r2SCAN meta-GGA predicts that Ge (Fd-3m) with V on 3.12% of the Ge sites (1.4×10²¹ cm⁻³) (periodic array of neutral dopants, at the undoped r2SCAN lattice, no spin-orbit coupling, conduction band edge taken at L) (remark: the same calculation in HSE06 missed its lab check; the band edge that is followed isn't the host's outermost in this method) has a calculated band gap change of the undoped host at the same hole concentration in a jellium background of 0.015 eV.